Calculated properties

Compound & Space group & Case & Functional & 900 K Seebeck coefficient when doped to 1e+18 carriers per cubic centimeter [μV/K] & 900 K Seebeck coefficient when doped to 1e+19 carriers per cubic centimeter [μV/K] & 900 K Seebeck coefficient when doped to 1e+20 carriers per cubic centimeter [μV/K] \\
\hline
rhombohedral KBBF & R$\bar{3}$c, no. 167 & conduction-band electrons & r2SCAN + SOC & -571 & -374 & -187 \\